First-principles data

[r²SCAN+rVV10] α-cristobalite SiO2(101) surface with 4.9 single silanol groups/nm², reaction Y-O-H* + ZrCl4 → Y-O-ZrCl3* + HCl (next cycle's ligand exchange; following O-H* + YCp3 → O-Y(C5H5)2* + CpH and then O-Y(C5H5)2* + H2O → O-Y(C5H5)(OH)* + CpH and then O-Y(C5H5)(OH)* + H2O → O-Y(OH)2* + CpH; the grafted Y is bonded to three O and one OH of the surface), A_cell = 1.63 nm² (remark: a surface group had already gained or lost an atom, unlike in the equation; includes a rearrangement of the surface; the starting fragment isn't quite the equation's): change in zero-point energy upon adsorption, before any reaction = 0.06 eV
[r²SCAN+rVV10] hydroxylated monoclinic ZrO2(-111), with 4.5 bridging OH per nm², reaction O-H* + AlMe2(OiPr) → O-AlMe(OiPr)* + CH4 (first ligand exchange), A_cell = 1.33 nm² (remark: includes a rearrangement of the surface): change in zero-point energy upon adsorption, before any reaction = 0.05 eV
[r²SCAN+rVV10] (01-12) GaF3 at the fivefold site, ligand transfer F* + SiCl4 → Cl* + SiFCl3, which hands Cl to a top Ga atom (originally bonded to 5 F; already with 2 Cl in place of as many F), 2.01 nm² slab cell: ZPE correction to E_ads before reaction = 0.02 eV
[r²SCAN+rVV10] (110) face of rutile TiO2 without adsorbates, etch step CHF3(g) → CHF2 (on 1 O and 1 Ti) + F (on 1 Ti) (CHF3 breaking its C-F bond), 1.15 nm² slab cell (remark: sensitive to the slab's thickness): ZPE correction to E_ads before reaction = 0.03 eV, difference in zero-point vibrational energy between the product and the separated reactants = 0.01 eV